Compound  Symmetry  Functional  Result
LaIrC₂  P4₁  DFT-r2SCAN  calculated band-gap energy 0.00 eV
LiNbO3-type zinc metatitanate  -  DFT-r2SCAN  atomic volume 10.3 A^3/atom
Ti3Ru2Ga3  P-62m  DFT-HSE06  electronic density of states near the Fermi level (within about 0.2 eV) 0.505 states/eV per atom
ZrTaGa₄  P6/mmm  WC  electronic density of states near the Fermi level (within about 0.2 eV) 0.820 states/eV per atom